BiPt₁₆P in C2/m; PBEsol; crystallographic density Dx 19.88 g/cc; average nearest-neighbor distance 2.611 angstrom; unit-cell parameter a 8.959 angstrom; lattice constant b 9.640 angstrom; c-axis length 6.994 angstrom; conventional unit cell angle β 111.6 degrees
Au₃AsSeS₂ in Cm; r2SCAN+rVV10; crystallographic density Dx 8.547 g/cc; average nearest-neighbor distance 2.337 angstrom; unit-cell parameter a 7.149 angstrom; lattice constant b 11.21 angstrom; c-axis length 4.851 angstrom; conventional unit cell angle β 126.1 degrees
ReTa₂S₄Se₂ in P3m1; r2SCAN+D3(BJ); crystallographic density Dx 7.636 g/cc; average nearest-neighbor distance 2.479 angstrom; unit-cell parameter a 3.336 angstrom; c-axis length 18.83 angstrom; ⟨dNN⟩ (Re site, 6-fold coordination) 2.504 angstrom
AlCoBa₂ in R3m; PBEsol; crystallographic density Dx 4.460 g/cc; average nearest-neighbor distance 2.873 angstrom; unit-cell parameter a 4.241 angstrom; ⟨dNN⟩ (Co site, 3-fold coordination) 2.449 angstrom